Relaxed structures from a DFT study of a Ge vacancy near the interface of SiO2 on Ge(001)

They can include metastable forms and reference structures, such as a clean host or a free molecule. Learned potentials proposed many of the starting structures, and made any amorphous part.

A periodic cell (Ge95H4O71Si30, charge -3, net moment 1 μB), relaxed in r2SCAN:
200
Lattice="11.3532 0 0 0 11.3532 0 -0.0758 -0.4005 28.642" pbc="T T T"
O 0.056 5.634 0.348
O 5.671 11.178 0.39
Ge 9.849 10.067 0.683
Ge 6.98 6.865 0.813
Ge 10.316 4.343 0.897
Ge 6.72 1.1 1.039
Ge 3.691 3.658 1.089
Ge 4.56 10.014 1.123
Ge 2.047 1.815 1.156
Ge 1.174 6.744 1.169
Ge 8.483 5.456 2.158
Ge 11.199 8.527 2.184
Ge 0.088 2.704 2.329
Ge 8.473 11.261 2.288
Ge 5.513 2.697 2.4
Ge 5.716 8.307 2.369
Ge 2.896 11.258 2.426
Ge 2.75 5.432 2.472
Ge 9.864 6.975 3.633
Ge 9.936 1.293 3.7
Ge 7.083 4.092 3.685
Ge 1.365 9.792 3.685
Ge 4.24 6.907 3.756
Ge 7.154 9.752 3.767
Ge 4.281 1.231 3.931
Ge 1.364 4.072 3.93
Ge 8.492 2.674 5.133
Ge 5.674 5.493 5.149
Ge 2.772 8.338 5.122
Ge 11.326 11.192 5.139
Ge 11.259 5.556 5.173
Ge 8.517 8.312 5.181
Ge 5.707 11.129 5.236
Ge 2.815 2.637 5.289
Ge 1.368 1.21 6.638
Ge 7.119 1.241 6.612
Ge 4.268 4.093 6.618
Ge 9.876 4.103 6.596
Ge 1.379 6.931 6.601
Ge 7.07 6.903 6.598
Ge 4.206 9.723 6.588
Ge 9.94 9.748 6.587
Ge 5.682 2.663 8.021
Ge 11.304 2.665 8.007
Ge 2.797 5.484 8.009
Ge 8.469 5.485 8.045
Ge 5.616 8.291 7.997
Ge 11.325 8.332 8.043
Ge 2.791 11.129 8.032
Ge 8.514 11.148 8.012
Ge 4.223 1.243 9.396
Ge 9.909 1.239 9.431
Ge 4.216 6.879 9.45
Ge 7.052 9.718 9.39
Ge 1.392 4.052 9.456
Ge 7.085 4.065 9.499
Ge 9.909 6.89 9.47
Ge 1.379 9.727 9.496
Ge 8.434 8.292 10.843
Ge 5.655 11.18 10.766
Ge 11.313 -0.15 10.867
Ge 2.816 2.618 10.877
Ge 8.523 2.624 10.899
Ge -0.028 5.449 10.9
Ge 5.61 5.455 10.892
Ge 2.802 8.272 10.887
Ge 7.044 1.203 12.248
Ge 4.215 9.808 12.172
Ge 9.846 9.768 12.206
Ge 1.411 1.205 12.34
Ge 4.273 3.968 12.339
Ge 7.027 6.886 12.307
Ge 9.952 4.021 12.381
Ge 1.418 6.815 12.357
Ge 11.283 8.369 13.563
Ge 5.606 8.453 13.593
Ge 2.884 -0.189 13.72
Ge 8.381 5.364 13.712
Ge 8.418 11.14 13.682
Ge 5.643 2.491 13.77
Ge 2.858 5.305 13.833
Ge 0.075 2.608 13.88
Ge 9.869 6.886 14.887
Ge 4.137 7.088 14.965
Ge 9.877 1.155 15.114
Ge 1.403 9.692 15.052
Ge 3.867 1.496 15.237
Ge 6.991 3.973 15.219
Ge 6.938 9.807 15.156
Ge 1.452 3.98 15.586
O 5.613 6.61 15.816
Ge 0.363 6.126 16.295
Ge 8.651 8.455 16.329
Ge 8.848 2.921 16.385
Ge 2.233 7.814 16.352
Ge 11.065 10.828 16.4
Ge 5.379 -0.04 16.457
H 9.981 3.935 16.593
O 10.043 9.443 16.768
Ge 5.511 5.14 16.924
O 2.004 3.111 17.175
O 6.501 0.979 17.407
O 10.747 6.188 17.828
H 2.522 8.186 17.808
O 4.576 10.322 17.75
O 6.954 5.702 17.975
O 8.223 8.033 17.989
O -0.036 -0.075 18.123
O 8.527 2.451 18.095
O 5.597 7.929 18.352
Si 7.089 1.913 18.575
Si 7.022 7.165 18.607
Si 2.167 3.589 18.711
O 1.41 4.997 18.838
O 6.124 3.16 18.912
Si 5.098 9.348 18.922
Si 0.076 5.798 19.227
O 8.851 10.673 19.171
O 3.673 3.829 19.256
Si 10.45 10.825 19.401
O 6.331 9.994 19.739
O 1.549 2.61 19.889
Si 5.118 3.832 19.946
O 7.173 1.11 19.979
O 0.646 7.085 20.003
O 3.911 9.046 19.982
O 10.384 4.965 20.137
O 10.908 9.425 20.057
Si 7.572 10.911 20.13
O 7.269 7.171 20.251
O 5.528 5.322 20.418
O 10.7 0.579 20.547
Si 0.366 8.37 20.909
O 9.38 2.745 21.212
Si 6.793 5.958 21.201
Si 9.503 4.348 21.33
O 8.002 4.9 21.325
Si 3.306 8.478 21.349
O 5.128 3.042 21.365
O 3.278 6.849 21.404
O 1.773 8.996 21.436
Si 1.595 2.971 21.476
O 1.648 4.61 21.592
Si 10.356 1.571 21.739
O 7.922 10.641 21.689
O 0.359 2.283 22.236
O 10.942 7.824 22.232
O 2.858 2.423 22.324
Si 2.593 5.711 22.334
O 4.162 9.041 22.611
Si 4.195 3.266 22.662
O 10.265 4.677 22.736
O 6.36 6.362 22.731
O 9.682 0.756 22.975
O 3.778 4.808 22.993
Si 8.204 0.1 23.054
O 7.159 1.319 23.278
O 4.856 0.126 23.444
O 1.673 6.515 23.402
Si 0.327 7.408 23.616
O 4.985 2.696 23.937
Si 4.371 10.007 23.887
Si 5.765 1.294 24.089
Si 9.872 5.168 24.218
O 8.284 5.373 24.184
Si 7.018 6.352 24.22
O 0.689 8.798 24.334
O 8.013 10.411 24.275
O 10.659 6.548 24.522
O 7.549 7.84 24.537
O 2.952 10.196 24.625
O 5.541 9.443 24.865
Si 7.147 9.305 25.078
O 10.19 4.12 25.412
Si 1.71 9.484 25.358
O 6.115 5.806 25.471
O 6.051 1.054 25.671
O 8.285 2.417 26.045
O 0.874 10.562 26.232
O 2.326 8.317 26.291
Si 9.187 3.652 26.603
H 9.691 8.007 26.626
O 7.586 9.407 26.639
Si 6.833 2.049 26.69
O 5.978 3.443 26.751
Si 6.519 4.976 26.832
O 8.149 4.87 26.96
Si 8.658 8.552 27.537
Si 0.851 10.826 27.839
O 9.946 3.2 27.944
Si 2.503 8.321 27.895
O 1.708 0.81 28.119
O 7.115 1.434 28.135
O 5.925 5.647 28.183
H 3.957 3.595 28.286
O 7.936 7.379 28.347
O 4.002 8.75 28.281
O 2.097 6.873 28.436
O 10.756 -0.381 28.526
O 1.507 9.474 28.503

A periodic cell (Ge95H4O71Si30, charge -2), relaxed in r2SCAN:
200
Lattice="11.3532 0 0 0 11.3532 0 -0.0758 -0.4005 28.642" pbc="T T T"
O 0.018 5.63 0.372
O 5.669 11.144 0.392
Ge 9.85 10.049 0.657
Ge 6.929 6.844 0.828
Ge 10.279 4.328 0.884
Ge 6.698 1.085 1.031
Ge 3.677 3.639 1.101
Ge 4.54 9.991 1.117
Ge 2.032 1.8 1.161
Ge 1.159 6.728 1.172
Ge 8.453 5.434 2.168
Ge 11.195 8.515 2.187
Ge 0.067 2.694 2.321
Ge 8.46 11.239 2.271
Ge 5.492 2.668 2.407
Ge 5.678 8.286 2.388
Ge 2.885 11.243 2.426
Ge 2.735 5.416 2.474
Ge 9.846 6.963 3.627
Ge 9.923 1.27 3.688
Ge 7.06 4.062 3.687
Ge 1.358 9.777 3.687
Ge 4.215 6.883 3.771
Ge 7.136 9.738 3.759
Ge 4.262 1.21 3.935
Ge 1.345 4.056 3.924
Ge 8.491 2.663 5.13
Ge 2.768 8.335 5.135
Ge 11.325 11.187 5.142
Ge 5.67 5.475 5.159
Ge 11.251 5.559 5.167
Ge 8.512 8.311 5.183
Ge 5.707 11.121 5.238
Ge 2.806 2.63 5.293
Ge 1.369 1.201 6.643
Ge 7.116 1.232 6.609
Ge 4.26 4.078 6.629
Ge 9.872 4.099 6.587
Ge 1.37 6.927 6.602
Ge 7.072 6.889 6.591
Ge 4.208 9.715 6.593
Ge 9.94 9.742 6.589
Ge 5.685 2.651 8.036
Ge 11.316 2.675 8
Ge 2.804 5.491 8.017
Ge 8.48 5.488 8.047
Ge 5.623 8.276 7.99
Ge 2.801 11.13 8.044
Ge 8.522 11.154 8.013
Ge -0.017 8.339 8.056
Ge 4.233 1.229 9.425
Ge 9.931 1.244 9.421
Ge 7.059 9.703 9.37
Ge 1.392 4.062 9.458
Ge 7.095 4.064 9.496
Ge 4.226 6.881 9.457
Ge 9.919 6.894 9.479
Ge 1.404 9.722 9.513
Ge 8.454 8.32 10.846
Ge 5.645 11.105 10.774
Ge -0.013 -0.133 10.867
Ge 2.831 2.644 10.878
Ge 8.543 2.624 10.887
Ge 0.001 5.474 10.922
Ge 5.635 5.467 10.892
Ge 2.825 8.266 10.916
Ge 7.087 1.13 12.175
Ge 9.877 9.785 12.211
Ge 1.439 1.218 12.337
Ge 4.289 3.999 12.338
Ge 7.034 6.922 12.303
Ge 4.253 9.737 12.259
Ge 9.97 4.023 12.375
Ge 1.467 6.809 12.404
Ge 5.639 2.393 13.631
Ge -0.027 8.4 13.565
Ge 2.918 -0.174 13.72
Ge 8.416 5.429 13.679
Ge 5.597 8.34 13.738
Ge 8.444 11.145 13.696
Ge 0.111 2.638 13.876
Ge 2.957 5.358 13.903
Ge 9.905 6.927 14.887
Ge 7.07 3.797 15.024
Ge 9.9 1.204 15.108
Ge 1.431 9.739 15.061
Ge 3.898 1.54 15.21
Ge 6.958 9.817 15.18
Ge 4.304 6.909 15.279
Ge 1.483 4.012 15.572
O 5.64 4.226 15.948
Ge 0.405 6.161 16.278
Ge 2.281 7.848 16.316
Ge 8.722 8.513 16.34
Ge 8.894 2.97 16.423
Ge 11.111 10.905 16.424
Ge 5.407 0.024 16.459
H 9.975 4.04 16.593
O 10.1 9.509 16.773
O 2 3.115 17.157
Ge 5.111 5.422 17.195
O 6.579 1.042 17.354
O 6.838 5.903 17.717
O 10.786 6.201 17.805
H 2.459 8.229 17.791
O 4.57 10.493 17.808
O 8.332 8.051 18.002
O 11.299 0.029 18.146
O 8.543 2.541 18.123
O 5.674 8.131 18.205
Si 7.033 7.273 18.528
Si 7.096 1.977 18.555
Si 2.134 3.568 18.707
O 1.453 5.017 18.821
O 6.115 3.218 18.869
Si 5.109 9.46 18.921
Si 0.105 5.804 19.208
O 8.848 10.726 19.192
O 3.634 3.684 19.311
Si 10.451 10.864 19.417
O 6.325 10.059 19.791
O 1.433 2.629 19.869
Si 5.1 3.817 19.942
O 7.158 1.174 19.959
O 0.653 7.088 20.002
O 3.944 9.022 19.954
O 10.928 9.434 19.988
O 10.399 4.955 20.088
O 7.204 7.187 20.169
Si 7.573 10.984 20.152
O 5.494 5.331 20.353
O 10.699 0.555 20.621
Si 0.373 8.395 20.875
Si 6.765 5.965 21.129
O 9.378 2.753 21.197
O 7.998 4.93 21.227
Si 9.496 4.36 21.278
Si 3.312 8.488 21.325
O 5.182 3.076 21.387
O 3.271 6.861 21.392
O 1.783 9.021 21.392
Si 1.564 2.99 21.454
O 1.626 4.628 21.572
O 7.926 10.724 21.709
Si 10.35 1.594 21.774
O 2.865 2.436 22.237
O 10.937 7.876 22.203
O 0.352 2.313 22.264
Si 2.572 5.725 22.316
Si 4.183 3.279 22.642
O 4.158 9.057 22.591
O 10.241 4.707 22.688
O 6.344 6.363 22.664
O 9.661 0.822 23.032
O 3.753 4.817 22.975
Si 8.19 0.152 23.095
O 7.127 1.354 23.321
O 1.648 6.534 23.377
O 4.835 0.13 23.458
Si 0.302 7.428 23.587
O 4.923 2.7 23.944
Si 4.358 10.004 23.882
Si 5.721 1.311 24.109
O 8.252 5.367 24.134
Si 9.843 5.183 24.173
Si 6.997 6.361 24.155
O 0.664 8.804 24.334
O 7.995 10.437 24.297
O 10.621 6.568 24.478
O 7.54 7.849 24.456
O 2.942 10.176 24.631
O 5.531 9.435 24.858
Si 7.138 9.292 25.052
O 10.155 4.139 25.376
O 6.096 5.832 25.42
Si 1.694 9.471 25.359
O 5.997 1.082 25.696
O 8.242 2.447 26.046
O 0.862 10.544 26.248
O 2.3 8.297 26.292
Si 9.155 3.685 26.574
H 9.632 7.852 26.644
O 7.574 9.323 26.622
Si 6.792 2.082 26.696
O 5.95 3.485 26.753
Si 6.497 5.016 26.788
O 8.127 4.917 26.931
Si 8.647 8.499 27.538
O 9.915 3.228 27.917
Si 2.49 8.296 27.892
Si 0.858 10.81 27.85
O 1.718 0.795 28.125
O 7.07 1.467 28.146
O 5.906 5.721 28.129
H 3.95 3.572 28.3
O 3.992 8.72 28.28
O 2.081 6.851 28.441
O 7.951 7.448 28.523
O 1.507 9.455 28.515
O 10.779 -0.381 28.576

A periodic cell (Ge95H4O71Si30, charge -2), relaxed in r2SCAN:
200
Lattice="11.3532 0 0 0 11.3532 0 -0.0758 -0.4005 28.642" pbc="T T T"
O 0.018 5.627 0.38
O 5.669 11.137 0.412
Ge 9.857 10.048 0.674
Ge 6.931 6.844 0.835
Ge 10.283 4.325 0.899
Ge 6.699 1.087 1.03
Ge 3.681 3.639 1.116
Ge 4.544 9.983 1.141
Ge 2.036 1.798 1.174
Ge 1.16 6.728 1.177
Ge 8.461 5.441 2.178
Ge 11.203 8.516 2.203
Ge 0.073 2.696 2.337
Ge 8.466 11.25 2.279
Ge 5.502 2.671 2.42
Ge 5.687 8.284 2.408
Ge 2.89 11.242 2.441
Ge 2.737 5.422 2.482
Ge 9.852 6.967 3.642
Ge 9.927 1.276 3.704
Ge 7.07 4.072 3.701
Ge 1.364 9.781 3.706
Ge 4.215 6.885 3.787
Ge 7.144 9.745 3.771
Ge 4.269 1.211 3.947
Ge 1.349 4.065 3.937
Ge 8.499 2.671 5.149
Ge 5.677 5.484 5.173
Ge 11.255 5.565 5.186
Ge 2.776 8.341 5.157
Ge 8.516 8.317 5.194
Ge 11.331 11.195 5.159
Ge 2.813 2.637 5.3
Ge 5.712 11.123 5.256
Ge 7.124 1.236 6.626
Ge 4.278 4.074 6.636
Ge 9.877 4.108 6.612
Ge 1.382 6.925 6.622
Ge 7.069 6.907 6.61
Ge 4.213 9.724 6.62
Ge 9.948 9.74 6.596
Ge 1.376 1.217 6.656
Ge -0.015 2.693 8.027
Ge 2.834 5.488 8.025
Ge 5.625 8.29 8.03
Ge 8.535 11.157 8.021
Ge 5.689 2.65 8.059
Ge 8.464 5.493 8.061
Ge -0.012 8.342 8.064
Ge 2.803 11.149 8.063
Ge 9.937 1.255 9.423
Ge 7.057 9.742 9.401
Ge 4.229 1.249 9.464
Ge 1.425 4.086 9.483
Ge 7.076 4.074 9.525
Ge 4.214 6.894 9.488
Ge 9.92 6.886 9.472
Ge 1.406 9.734 9.513
Ge 8.469 8.331 10.832
Ge 5.655 11.152 10.831
Ge -0.009 -0.123 10.868
Ge 8.549 2.627 10.886
Ge 0.075 5.549 10.913
Ge 5.6 5.458 10.946
Ge 2.756 8.238 10.926
Ge 2.84 2.658 10.95
Ge 7.123 1.165 12.249
Ge 4.223 9.721 12.219
Ge 9.896 9.779 12.206
Ge 10.072 3.998 12.278
Ge 7.08 6.891 12.281
Ge 1.468 1.176 12.37
Ge 4.352 3.932 12.456
Ge 1.594 6.696 12.504
Ge 0.044 8.374 13.446
Ge 8.578 5.417 13.559
Ge 5.645 8.374 13.659
Ge 8.45 11.1 13.692
Ge 5.755 2.436 13.782
Ge 2.962 11.152 13.761
Ge 0.082 2.57 13.868
Ge 3.364 4.852 14.553
Ge 9.956 6.964 14.797
Ge 7.242 4.01 15.022
Ge 1.402 9.697 15.032
Ge 9.875 1.133 15.129
Ge 4.258 7.051 15.155
Ge 6.934 9.811 15.188
Ge 3.909 1.55 15.265
Ge 1.332 3.946 15.626
O 4.317 4.248 16.096
Ge 0.379 6.157 16.246
Ge 5.687 5.407 16.253
Ge 2.259 7.838 16.35
Ge 8.653 8.407 16.267
Ge 8.945 2.955 16.42
Ge 11.035 10.76 16.418
Ge 5.407 0.035 16.476
H 10.097 3.946 16.617
O 10.005 9.383 16.847
O 1.787 3.059 17.187
O 6.65 0.968 17.373
O 10.773 6.194 17.781
O 8.143 7.646 17.791
H 2.506 8.204 17.813
O 4.511 10.563 17.825
O 6.297 5.719 17.917
O 11.292 -0.129 18.129
O 8.573 2.536 18.118
O 5.571 8.196 18.095
Si 6.773 7.167 18.471
Si 7.149 1.925 18.568
Si 2.159 3.611 18.665
O 1.449 5.045 18.829
O 6.14 3.136 18.869
Si 5.043 9.492 18.899
O 3.716 3.89 18.998
Si 0.104 5.84 19.19
O 8.807 10.555 19.16
Si 10.395 10.83 19.405
O 6.269 10.05 19.778
O 1.648 2.644 19.896
Si 5.07 3.785 19.852
O 0.622 7.173 19.93
O 3.898 9.024 19.94
O 7.259 1.119 19.968
O 10.438 4.985 20.11
O 6.988 7.191 20.102
Si 7.566 10.901 20.139
O 10.899 9.526 20.201
O 10.526 0.716 20.424
O 5.498 5.201 20.49
Si 0.377 8.397 20.929
O 4.903 2.911 21.215
O 9.271 2.854 21.239
O 8.063 5.116 21.248
Si 6.722 5.993 21.16
Si 9.513 4.447 21.311
Si 3.319 8.491 21.335
O 3.287 6.864 21.389
O 1.791 9.008 21.447
Si 1.571 3.007 21.479
O 1.651 4.646 21.572
Si 10.26 1.653 21.678
O 7.911 10.615 21.696
O 0.278 2.343 22.146
O 10.98 7.781 22.235
Si 2.615 5.722 22.325
O 2.748 2.446 22.439
Si 4.145 3.242 22.607
O 4.192 9.061 22.581
O 10.28 4.746 22.718
O 6.343 6.419 22.696
O 9.665 0.786 22.919
O 3.811 4.806 22.933
Si 8.209 0.096 23.046
O 7.155 1.305 23.261
O 4.831 0.145 23.429
O 1.713 6.512 23.422
Si 0.356 7.391 23.63
O 5.023 2.723 23.845
Si 4.382 10.015 23.87
Si 5.756 1.308 24.057
O 8.274 5.391 24.146
Si 9.865 5.192 24.208
Si 7.014 6.38 24.181
O 0.701 8.791 24.339
O 8.051 10.428 24.292
O 10.677 6.551 24.544
O 7.569 7.858 24.502
O 2.969 10.172 24.626
O 5.567 9.467 24.841
Si 7.169 9.313 25.064
O 10.158 4.126 25.394
O 6.111 5.842 25.438
Si 1.726 9.47 25.364
O 6.012 1.092 25.648
O 8.248 2.438 26.05
O 0.89 10.544 26.249
O 2.336 8.302 26.3
Si 9.158 3.672 26.591
O 7.591 9.372 26.636
Si 6.788 2.077 26.677
O 5.948 3.481 26.734
H 9.634 7.879 26.655
Si 6.5 5.01 26.801
O 8.13 4.903 26.946
Si 8.645 8.517 27.551
O 9.912 3.214 27.936
Si 2.501 8.292 27.903
Si 0.869 10.807 27.853
O 1.72 0.795 28.137
O 7.039 1.451 28.126
O 5.906 5.692 28.151
H 3.953 3.569 28.315
O 4.002 8.699 28.309
O 2.07 6.846 28.435
O 7.916 7.45 28.492
O 1.52 9.454 28.52
O 10.783 -0.394 28.566

A periodic cell (Ge95H4O71Si30, charge -2), relaxed in r2SCAN:
200
Lattice="11.3532 0 0 0 11.3532 0 -0.0758 -0.4005 28.642" pbc="T T T"
O 0.005 5.656 0.358
O 5.655 11.182 0.376
Ge 9.84 10.076 0.655
Ge 6.938 6.852 0.807
Ge 10.275 4.346 0.87
Ge 6.695 1.099 1.048
Ge 2.02 1.817 1.132
Ge 3.666 3.655 1.071
Ge 4.527 10.017 1.082
Ge 1.149 6.751 1.158
Ge 8.441 5.44 2.155
Ge 11.184 8.537 2.172
Ge 0.059 2.71 2.297
Ge 5.671 8.307 2.344
Ge 8.451 11.252 2.273
Ge 5.474 2.692 2.395
Ge 2.725 5.431 2.446
Ge 2.87 11.261 2.4
Ge 9.833 6.979 3.602
Ge 9.915 1.292 3.669
Ge 7.045 4.082 3.676
Ge 4.208 6.902 3.731
Ge 7.118 9.749 3.736
Ge 1.346 9.798 3.668
Ge 4.238 1.233 3.912
Ge 1.334 4.074 3.893
Ge 8.478 2.68 5.108
Ge 5.653 5.504 5.139
Ge 11.241 5.573 5.132
Ge 2.762 8.349 5.102
Ge 11.311 11.209 5.122
Ge 8.496 8.327 5.152
Ge 5.688 11.141 5.203
Ge 2.783 2.654 5.268
Ge 1.346 1.231 6.618
Ge 7.096 1.248 6.574
Ge 4.24 4.1 6.6
Ge 9.862 4.118 6.553
Ge 1.359 6.939 6.561
Ge 7.055 6.923 6.567
Ge 4.192 9.739 6.557
Ge 9.916 9.761 6.557
Ge 5.665 2.667 7.996
Ge 11.286 2.69 7.984
Ge 2.788 5.512 7.991
Ge 8.462 5.507 7.997
Ge 5.616 8.327 7.969
Ge 11.323 8.354 8.002
Ge 2.781 11.152 7.998
Ge 8.495 11.172 7.983
Ge 4.215 1.238 9.383
Ge 9.889 1.249 9.401
Ge 1.377 4.074 9.424
Ge 7.081 4.082 9.433
Ge 4.218 6.925 9.41
Ge 9.901 6.912 9.418
Ge 1.372 9.753 9.449
Ge 7.039 9.751 9.382
Ge 11.306 -0.14 10.829
Ge 2.796 2.617 10.831
Ge 8.505 2.657 10.849
Ge 5.64 5.5 10.815
Ge 2.804 8.323 10.845
Ge 8.46 8.343 10.81
Ge 5.623 11.171 10.803
Ge 11.303 5.478 10.859
Ge 7.055 1.212 12.227
Ge 4.229 4.077 12.206
Ge 7.054 6.929 12.248
Ge 9.844 9.799 12.222
Ge 1.312 1.269 12.297
Ge 9.98 3.974 12.321
Ge 1.422 6.87 12.263
Ge 4.207 9.782 12.253
Ge 5.62 2.617 13.63
Ge 8.477 5.434 13.598
Ge -0.031 8.382 13.551
Ge 2.744 -0.174 13.684
Ge 8.43 -0.158 13.721
Ge 2.765 5.324 13.703
Ge 5.634 8.391 13.664
Ge 0.245 2.828 13.905
Ge 10.062 6.78 14.881
Ge 4.163 6.951 14.941
Ge 9.968 1.259 15.021
Ge 3.917 1.51 15.057
Ge 7.053 4.023 15.051
Ge 1.372 9.69 15.128
Ge 6.953 9.808 15.162
Ge 2.517 3.686 15.979
Ge 5.405 5.351 16.28
Ge 0.639 5.81 16.267
Ge 2.299 7.751 16.297
Ge 8.73 8.363 16.258
Ge 8.859 2.973 16.352
Ge 10.987 10.87 16.447
Ge 5.369 0.048 16.509
H 9.893 4.091 16.522
O 4.03 4.337 16.775
O 9.925 9.508 16.846
O 6.546 1.053 17.381
O 2.046 2.712 17.491
H 2.685 8.13 17.73
O 6.262 5.784 17.801
O 10.949 6.136 17.75
O 8.211 7.62 17.781
O 4.492 10.585 17.863
O 8.517 2.572 18.07
O 5.665 8.268 18.066
O 11.21 -0.004 18.164
Si 6.811 7.17 18.422
Si 7.114 1.971 18.581
Si 2.16 3.385 18.942
O 1.454 4.828 18.906
Si 5.07 9.501 18.915
O 6.109 3.164 18.967
Si 0.164 5.739 19.194
O 8.832 10.567 19.286
O 3.639 3.653 19.514
Si 10.431 10.809 19.468
O 6.264 10.093 19.815
O 3.952 8.942 19.939
O 7.266 1.15 19.966
O 0.733 7.038 19.967
O 10.987 9.393 20.001
O 1.468 2.503 20.131
Si 5.12 3.736 20.075
O 10.399 4.973 20.077
O 7.058 7.138 20.052
Si 7.559 10.94 20.201
O 5.477 5.246 20.487
O 10.658 0.526 20.659
Si 0.426 8.328 20.862
Si 6.758 5.966 21.13
O 9.412 2.766 21.218
O 8.031 4.978 21.219
Si 9.519 4.377 21.279
Si 3.342 8.451 21.34
O 3.299 6.826 21.448
O 1.814 8.977 21.407
O 5.185 2.979 21.519
Si 1.562 2.945 21.687
O 1.633 4.588 21.727
Si 10.333 1.574 21.82
O 7.844 10.684 21.771
O 10.983 7.787 22.178
O 0.314 2.253 22.427
Si 2.61 5.707 22.403
O 2.855 2.425 22.497
O 4.192 9.074 22.577
O 10.265 4.724 22.686
O 6.393 6.432 22.658
Si 4.209 3.263 22.78
Si 8.151 0.13 23.139
O 9.618 0.79 23.05
O 3.809 4.82 23.057
O 7.116 1.35 23.378
O 4.83 0.14 23.52
O 1.699 6.551 23.452
Si 0.323 7.414 23.596
Si 4.352 9.999 23.892
O 4.96 2.71 24.086
O 8.269 5.374 24.123
Si 5.727 1.299 24.193
Si 9.859 5.184 24.172
Si 7.015 6.367 24.16
O 0.627 8.822 24.309
O 7.971 10.429 24.355
O 10.639 6.562 24.493
O 7.546 7.845 24.52
O 2.919 10.16 24.605
O 5.505 9.411 24.879
Si 7.11 9.283 25.101
Si 1.661 9.48 25.337
O 10.166 4.126 25.363
O 6.099 5.798 25.396
O 6.022 1.041 25.772
O 8.256 2.437 26.052
O 0.84 10.563 26.225
O 2.255 8.302 26.275
Si 9.168 3.682 26.564
H 9.641 7.928 26.62
Si 6.821 2.073 26.735
O 7.524 9.318 26.677
O 5.971 3.471 26.788
Si 6.508 5.007 26.778
O 8.139 4.915 26.912
Si 8.648 8.513 27.547
Si 0.836 10.831 27.828
O 9.932 3.235 27.907
Si 2.47 8.321 27.871
O 1.701 0.813 28.097
O 5.917 5.743 28.1
O 7.134 1.487 28.19
O 3.972 8.767 28.234
H 3.943 3.587 28.271
O 2.086 6.876 28.438
O 8.018 7.404 28.515
O 1.482 9.475 28.495
O 10.76 -0.357 28.558
